We ran r²SCAN+rVV10 on orthorhombic AgBr₅CaK₂ in Cmc2₁ and found that its mean Bader charge (K) is 0.85 e, its mean Bader charge (Ag) is 0.45 e, its mean Bader charge (Ca) is 1.57 e and its mean Bader charge (Br) is -0.74 e.
We ran r²SCAN+U on rhombohedral Cs₂MnO₈Sn₃ in R3m and found that its electrons per atom (filled shells, Sn 5p) is 0.9, its band centre from the valence band top (filled shells, Sn 5p) is -5.00 eV, its electrons per atom (filled shells, O 2p) is 5.1 and its band centre from the valence band top (filled shells, O 2p) is -3.56 eV.
When tetragonal F₄MnTl₂ in I4/mmm is calculated with r²SCAN+U, the mean electron effective mass is 0.58 electron masses.
We ran r²SCAN on tetragonal Cu₄InZn₈ in I4/mmm and found that its volume is 14.1 Å³ per atom.